compound	symmetry	case	functional	density of states within about 0.2 eV of the Fermi energy [states/eV per atom]
monoclinic NbWAs2P2	Cm, #8	+3% strain applied along the [001] axis	TPSS	0.447
fluorite-type SnO2	Fm-3m	-	DFT-PBE	0.032